First-principles data

ωB97M-V//ωB97X-D3(BJ) gives gaseous Rh(EtCp)(C2H4) (name: (ethylcyclopentadienyl)(ethylene)rhodium) a Rh 4d share of the orbital emptied by vertical ionization of 50 %, a C 2p share of the orbital emptied by vertical ionization of 46 % and a root-mean-square radius of the orbital emptied by vertical ionization of 1.8 Å.